Simulation summary

G0W0@r²SCAN run on Zn2P2S6 (zinc phosphorus trisulfide) (C2/m, monoclinic), start: r²SCAN finished: lowest direct Eg^QP (G0W0 from r2SCAN) = 3.84 eV, G₀W₀/r²SCAN gap difference Eg(direct) − Eg(fundamental) = 0.26 eV